Simulation summary

Within GGA-PBEsol, O diffusion along the coincidence interface of Cu(111) with β-Si3N4(0001) (matched at 9:1 surface cells, rotated by 0°, Si3N4 strained by -0.3% and -0.3%) (remark: the same calculation in r2SCAN missed its lab check; an idealized interface) is found to have an oxygen interstitial migration energy in the [1̄01] direction of 2.78 eV and an oxygen interstitial migration energy in the [12̄1] direction of 2.78 eV.
O diffusion along the (21-31) twin boundary in hcp Ru was studied in GGA-PBEsol (remark: the same calculation in r2SCAN missed its lab check), where its oxygen interstitial migration energy in the [1̄21̄3̄] direction equals 0.58 eV and its migration barrier of the interstitial O (in the plane, perpendicular to [-12-1-3]) equals 1.75 eV.